r²SCAN+rVV10 predicts that OH adsorbed on α-cristobalite SiO2(101) with 4.9 Si-CH3 per nm² (coverage 0.61 per nm², intact) (remark: at best metastable, as a reacted form is lower in r2SCAN+rVV10) has a r_min(H···O), hydrogen bond O–H···O with adsorbate as H donor of 2.16 Å and a largest change in d(O–H) from the free to the adsorbed molecule of 0.005 Å.